compound	symmetry	functional	result
Zr2VCo2Cu	C2/m	DFT (PBEsol)	speed of sound (longitudinal, polycrystalline) 5.822 km s⁻¹; v_t (polycrystal) 3.007 km s⁻¹; elastic Debye temperature θ_D 414.2 K
CsRbCu₂F₆	I422, #97	DFT (PBEsol)	volume per atom 15.2 Å3/atom